- Zn₂CdBeTe₄ [R3m]: WC (remark: doubtful: it includes the strain energy of another functional's geometry) formation energy -0.3 eV atom⁻¹
- Sc₃Se₂O₂ [C2/m]: PBEsol formation energy -2.4 eV atom⁻¹
- CuVAs [P4/nmm]: N12 formation energy -0.3 eV atom⁻¹
- BaAl2SiSe6 [P1]: PBEsol formation energy -1.0 eV atom⁻¹